Computed values

According to r2SCAN, FePdAgAu (space group P4mm) has an unscreened Drude ħω_p of 6.11 eV, a minimum unscreened ħω_p over polarizations of 5.93 eV, a plasmonic FOM (−Re ε/Im ε) at 633 nm of 0.44, an absorptance averaged over the solar spectrum in the opaque limit of 31 %, a luminous transmittance T$_{lum}$ for a 10 nm thin film of 25 % and an energy width ΔE of the hyperbolic window of 0.00 eV.
According to r²SCAN + spin-orbit coupling, NiPd6Zn (space group P4/mmm) has a Ni orbital moment for magnetization along the c axis of 0.077 μB and a μ$_{orb}$ of Ni (spins ∥ a) of 0.103 μB.